{"compound": "olivine-type CdLiAsO₄", "method": "r2SCAN+rVV10", "ΔEf [eV atom⁻¹]": -1.72}
{"compound": "strontium gold selenide (SrAu₂Se₂)", "space_group": "I4₁/amd", "method": "DFT (r2SCAN)", "ΔEf [eV atom⁻¹]": -0.96}